DFT results

HSE06 ΔSCF on r2SCAN+rVV10 geometries predicts that a C atom (bonded to 3 H and C; C-C 1.54 Å) of intact adsorbed AlEt3 on β-Si3N4 (0001) facet functionalized with OH at 6.0/nm² and NH at 6.0/nm² (adsorption density 0.67 nm⁻²) (remark: not checked against measurements; the surface is metastable, as it has a lower form) has a ΔE_B(C 1s) relative to C bound to 3 H and C in the free Al(C2H5)3 molecule of -1.17 eV.

PBEsol ΔSCF on r2SCAN+rVV10 geometries predicts that a C atom (bonded to 3 H and Si; one of 3 alike) of intact adsorbed SiMe3(NEt2) on clean Ru(0001) (adsorption density 0.99 nm⁻²) (remark: not checked against measurements; the hole is probably overscreened in this small cell; a charge-transfer final state, so the main line may lie higher) has a core-level C 1s binding-energy shift (relative to C bonded to 3 H and Si in gaseous SiMe3(NEt2), after adding the adsorbate-free surface's work function) of 0.51 eV.

RPBE ΔSCF on r2SCAN+rVV10 geometries predicts that a C atom (in C2H6N; bonded to 3 H and N; one of 2 alike) of reacted Ta(NMe2)5 (split into C8H24N4Ta (on W) and C2H6N (on W)) on clean W(110) (adsorption density 0.88 nm⁻²) (remark: not checked against measurements; other products may be lower) has a C 1s XPS chemical shift vs. C bonded to 3 H and N in gas-phase Ta[N(CH3)2]5 (adsorbate-free surface work function added) of -0.30 eV.

HSE06 ΔSCF on r2SCAN+rVV10 geometries gives a C atom (bonded to H and 2 C) of intact adsorbed hexafluoroacetylacetone (enol) on bare (111) surface of cubic bixbyite In2O3 (adsorption density 0.56 nm⁻²) (remark: not checked against measurements) a C 1s binding energy shift vs. C bound to H and 2 C in gaseous hexafluoroacetylacetone of -2.38 eV.

RPBE ΔSCF on r2SCAN+rVV10 geometries predicts that a C atom (bonded to 3 H and B) of intact adsorbed BMe3 on bare C54-TiSi2(001) (coverage 0.64 per nm²) (remark: not checked against measurements; the thin slab distorts; the surface is metastable, as it has a lower form; a bond of the surface opens) has a core-level C 1s binding-energy shift (relative to C bonded to 3 H and B in gaseous BMe3, after adding the adsorbate-free surface's work function) of -2.17 eV.

r2SCAN ΔSCF on r2SCAN+rVV10 geometries gives a C atom (in C8H19N2Ta; bonded to 2 H, N and C; one of 2 alike) of the adsorbed product of the step O-H* + O-Ta(NtBu)(NEt2)2* → (O)2Ta(NtBu)(NEt2)* + HNEt2 (earlier: Ta(NtBu)(NEt2)3 binds at O-H and loses NEt2 as HNEt2) on amorphous InGaZnO4 with 6.9 OH per nm² (coverage 0.86 per nm²) (remark: not checked against measurements; one small patch, and a learned potential made the glass; the surface is metastable, as it has a lower form; the product may have lower forms) a core-level C 1s binding-energy shift (relative to C bonded to 2 H, N and C in gaseous Ta(NtBu)(NEt2)3, a mean over 6 such atoms) of -0.98 eV, an initial-state part of the C 1s shift (relative to C bonded to 2 H, N and C in gaseous Ta(NtBu)(NEt2)3, a mean over 6 such atoms) of -0.36 eV and a final-state (screening) part of the C 1s shift (relative to C bonded to 2 H, N and C in gaseous Ta(NtBu)(NEt2)3, a mean over 6 such atoms) of -0.62 eV.

HSE06 ΔSCF on r2SCAN+rVV10 geometries predicts that a C atom (bonded to 3 H and C; one of 10 alike) of intact adsorbed Sr(C5Me5)2 on hydroxylated α-cristobalite SiO2(101) (single silanols, 4.9 OH/nm²) (adsorption density 0.61 nm⁻²) (remark: not checked against measurements; at best metastable, as a reacted form is lower) has a core-level C 1s binding-energy shift (relative to C bonded to 3 H and C in gaseous Sr(C5Me5)2) of -1.03 eV.

HSE06 ΔSCF on r2SCAN+rVV10 geometries predicts that a C atom (in C2H6Al; bonded to 3 H and Al; one of 2 alike) of the adsorbed product of the step Si-H* + AlMe3 → Si-AlMe2* + CH4 on H:Si0.5Ge0.5(100)-(2×1) with both atoms of every dimer singly H-terminated (adsorption density 0.82 nm⁻²) (remark: not checked against measurements; one random arrangement of the alloy; the product may have lower forms) has a chemical shift of the carbon 1s binding energy relative to carbon bound to 3 H and Al in vapour-phase trimethylaluminium of -0.96 eV.

r2SCAN ΔSCF on r2SCAN+rVV10 geometries predicts that a C atom (in C6H18AlN3; bonded to 3 H and N; C-N 1.49 Å; one of 2 alike) of reacted Al(NMe2)3 (turned into C6H18AlClN3 (with Cl from the slab, on Si)) on 2×1-reconstructed Si(100) slab with both atoms of every dimer singly Cl-terminated (adsorption density 0.85 nm⁻²) (remark: not checked against measurements; other products may be lower) has a ΔE_B(C 1s) relative to C bonded to 3 H and N in Al(NMe2)3(g) of -0.54 eV, an initial-state part of the C 1s shift (relative to C bonded to 3 H and N in gaseous Al(NMe2)3) of 1.34 eV and a final-state (screening) part of the C 1s shift (relative to C bonded to 3 H and N in gaseous Al(NMe2)3) of -1.88 eV.

PBEsol ΔSCF on r2SCAN+rVV10 geometries predicts that a C atom (bonded to 3 H and N; one of 6 alike) of intact adsorbed HfCp(NMe2)3 on amorphous HfO2 bearing 6.7 OH groups per square nanometer (adsorption density 0.84 nm⁻²) (remark: not checked against measurements; one small patch, and a learned potential made the glass; at best metastable, as a reacted form is lower; a bond of the surface opens) has a C 1s core-level shift relative to C bonded to 3 H and one N in gas-phase CpHf(NMe2)3 of -0.59 eV.

HSE06 ΔSCF on r2SCAN geometries predicts that interstitial platinum in 4H-SiC (4H polytype, charge -2, atom: C with 3 Si at 1.80 to 1.86 Å and 1 Pt at 2.04 Å, 2.0 Å from the defect) (remark: such values missed their lab check) has a C 1s binding energy shift with respect to the corresponding site in the pristine bulk of -1.57 eV and a C 1s core-level shift with respect to the site-averaged pristine bulk value of -1.59 eV.

PBEsol ΔSCF on r2SCAN+rVV10 geometries predicts that a C atom (in C3H9Si; bonded to 3 H and Si; one of 3 alike) of reacted SiMe3Cl (split into C3H9Si (on F) and Cl (on Ga)) on fluorinated β-Ga2O3(010) with 2.9 terminal F and 8.7 μ-F per nm² (adsorption density 0.73 nm⁻²) (remark: not checked against measurements; the surface is metastable, as it has a lower form; other products may be lower) has a C 1s BE shift referenced to C attached to 3 H and one Si in chlorotrimethylsilane vapor of -0.13 eV.

RPBE ΔSCF on r2SCAN+rVV10 geometries gives a C atom (bonded to 3 H and N; one of 2 alike) of intact adsorbed Me2NNH2 on clean Cu(111) (adsorption density 1.14 nm⁻²) (remark: not checked against measurements; the hole is probably overscreened in this small cell) a core-level C 1s binding-energy shift (relative to C bonded to 3 H and N in gaseous Me2NNH2, a mean over 2 such atoms, after adding the adsorbate-free surface's work function) of -0.37 eV.

r2SCAN ΔSCF on r2SCAN+rVV10 geometries predicts that a C atom (in C5MoO5; bonded to O and Mo) of reacted Mo(CO)6 (split into C5MoO5 (on Pd) and CO (on Pd)) on clean Pd(111) (adsorption density 0.95 nm⁻²) (remark: not checked against measurements; other products may be lower; a charge-transfer final state, so the main line may lie higher) has a C 1s core-level shift (work function of the adsorbate-free surface added) with respect to C bound to O and Mo in gaseous molybdenum hexacarbonyl of -2.55 eV and a final-state (screening) part of the C 1s shift (relative to C bonded to O and Mo in gaseous hexacarbonylmolybdenum, after adding the adsorbate-free surface's work function) of -2.69 eV.

HSE06 ΔSCF on r2SCAN+rVV10 geometries predicts that a C atom (in C3H9Si; bonded to 3 H and Si; one of 3 alike) of reacted SiMe3(NHSiMe3) (split into C3H9Si (on O) and C3H10NSi (on Zr)) on bare m-ZrO2(-111) surface (adsorption density 0.75 nm⁻²) (remark: not checked against measurements; other products may be lower) has a core-level C 1s binding-energy shift (relative to C bonded to 3 H and Si in gaseous SiMe3(NHSiMe3)) of -0.21 eV.

PBEsol ΔSCF on r2SCAN+rVV10 geometries predicts that a C atom (in C2H6S; bonded to 3 H and C) of reacted EtSH (bonded to the surface, from which H2S came loose) on zinc-blende ZnS(110) at 1 ML H2S (one per top Zn), a third of it split into SH and H (adsorption density 0.82 nm⁻²) (remark: not checked against measurements; the surface is metastable, as it has a lower form; other products may be lower) has a C 1s binding energy shift relative to C bonded to 3 H and C in gas-phase ethanethiol of -0.88 eV.